Compound & Symmetry & Case & Method & Remark & Result \\
\hline
the aqueous cleavage of the In-O bond of InF2(H2O)-OIn(OH)2(H2O) (a cluster model of In2O3) by acid hydrolysis with H3O⁺ & - & 3 further explicit waters, etchant at 1 mol/L, hydrolysis & PBE0-D3(BJ)/SMD//B3LYP-D4 & this method missed its lab check; the change with temperature is unreliable; the metal has fewer neighbors than in many solids, so may react far more easily than its film; the metal may hold too few waters; ωB97M-V's barriers on metals are below measured ones; forms with a further bridge, which can be much lower, were left out & base-10 logarithm of the per-bond Eyring rate in s⁻¹ at 80 °C and an etchant concentration of 1 mol L⁻¹ 6.2; base-10 logarithm of the per-bond Eyring rate in s⁻¹ at 160 °C and an etchant concentration of 1 mol L⁻¹ 7.3 \\
Al-O bond breaking by aqueous H$_2$O$_2$ in the Al(OH)$_2$(H$_2$O)-OSi(OH)$_3$ cluster model of Al silicate without splitting the etchant's O-O bond & - & microsolvated by 3 additional H2O, etchant at 1 M, associative route (new group binds the metal first), not the lowest identified & LC-ωPBE-D3(BJ)/SMD//B3LYP-D4 & this method missed its lab check; the metal has fewer neighbors than in many solids, so may react far more easily than its film; the metal may hold too few waters; ωB97M-V's barriers on metals are below measured ones; forms with a further bridge, which can be much lower, were left out & Gibbs free energy barrier at 25 °C (largest rise from the reactants or any preceding minimum) 59.3 kJ mol⁻¹ \\
rutile SnO2 & P42/mnm & Ru on Sn's site, in its lowest form at each charge & DFT-r2SCAN & the supercell may bias an open shell's anisotropy; not checked against measurements & biaxial strain coefficient of the formation energy, (001) plane, tensile strain positive, charge state q = 0 81 meV/%; ∂E$_{form}$/∂ε for [100] uniaxial loading with free lateral relaxation, tensile strain positive, charge 0 16 meV/% \\
LaRu2Al2B & P4/mmm & r2SCAN structure & r2SCAN + spin-orbit coupling + Boltzmann transport with a constant relaxation time & the same calculation in r2SCAN missed its lab check on Hall coefficients for a constant mean free path & low-field Hall coefficient R$_0$ for H ∥ a at T = 295 K 8.23 ×10⁻¹⁰ m³/C; 295 K low-field ordinary Hall coefficient (B along c, electrons negative, holes positive) 2.71 ×10⁻¹⁰ m³/C; direction-averaged ordinary low-field Hall coefficient R$_H$ at 295 K (negative for electrons) 6.39 ×10⁻¹⁰ m³/C \\